First-principles data

We ran PBE0 on La6TaO12 (space group P-1, No. 2) (remark: the magnetic order is undecided) and found that its magnetic moment is 0.05 μB per atom. When the (101) surface of Mo13O33 (space group C2) is calculated with r2SCAN, the surface energy is 0.68 J/m². When InGa3Sb4 (space group P-43m, No. 215) is calculated with r2SCAN+rVV10, the density is 5.62 g/cm³, the energy above competing phases is 14 meV/atom and the cohesive energy is 3.06 eV/atom. When SrAl4O7 (111) (space group C2/c, No. 15) is calculated with r2SCAN+rVV10 (remark: about 1.5 eV more on a face of like energy), the semilocal electron affinity is 1.71 eV and the semilocal ionisation energy is 6.13 eV. When SrMg4Sn2 (221) (space group P42/mnm, No. 136) is calculated with r2SCAN, the work function is 3.69 eV. When Al2SiSe (space group I-42d, No. 122) is calculated with r2SCAN, the volume is 23.4 Å³ per atom. We ran an optimally tuned hybrid (PBE-based) on AgGaTeSe (space group I212121) and found that its tuned share of exact exchange at short range is 31.1 % and its spread of the Wannier function that it's tuned on is 3.10 Å². We ran an optimally tuned hybrid (PBE-based, with a spin-orbit correction) on Al2BiAs (space group I-42d) and found that its calculated excess of the least direct gap over the band gap, by the optimally tuned hybrid is 0.00 eV. When Al16Ti7TcO40 (space group Fmm2, No. 42) is calculated with r2SCAN (remark: the magnetic order is undecided), the magnetic moment is 0.05 μB per atom. We ran r2SCAN on a neutral N vacancy in ScTi2N2 (space group C2/m) (N-rich) and found that its formation energy is 4.37 eV. We ran r2SCAN on LuPt2B (space group P6222, No. 180) and found that its formation energy is -1.08 eV per atom. When MgSi (space group P21/m) is calculated with r2SCAN, the magnetic moment is 0.00 μB per atom. We ran r2SCAN on Zr2PtAl3 (01-12) (space group R-3m, No. 166) and found that its surface energy is 2.02 J/m². When MoPd3 (space group R-3m, No. 166) is calculated with r2SCAN, the formation energy is -0.03 eV per atom. We ran r2SCAN on Sc10As3Se3 (space group P-62m, No. 189) and found that its density is 4.90 g/cm³, its energy above competing phases is 105 meV/atom, its cohesive energy is 4.75 eV/atom and its states at Fermi level is 0.47 per eV per atom. When Mg3CdS4 (space group Pm-3m, No. 221) is calculated with HSE06, the calculated band gap is 1.54 eV. We ran HSE06 on BaSrBiSbO6 (space group R3, No. 146) and found that its calculated band gap is 3.11 eV. When Ag16Zn8TiSi7O32 (space group P1) is calculated with r2SCANh, the volume is 13.1 Å³ per atom. When Fe6AlGe (space group R-3m, No. 166) is calculated with r2SCAN, the volume is 12.0 Å³ per atom. When Li3Pb (111) (space group Fm-3m, No. 225) is calculated with r2SCAN (remark: on (111), with the saddle 0.42 eV below the gas), the barrier to splitting gaseous H2O in r2SCAN is 0.00 eV. When VSe2Br2 (space group P-1) is calculated with r2SCAN+rVV10, the density is 4.44 g/cm³ and the cohesive energy is 3.40 eV/atom. When beta-Ge3N4 (space group P63/m) is calculated with r2SCAN, the bulk modulus is 199 GPa. In the lab, it shows a bulk modulus of 218 GPa (β). We ran r2SCAN+rVV10 on yellow-phase CsSnI3 (110) (space group Pnma, No. 62) and found that its surface energy is 0.23 J/m². When MgCdO2 (space group R-3m, No. 166) is calculated with G₀W₀@r2SCAN, before the exciton, the calculated band gap by G0W0, before the exciton is 3.41 eV.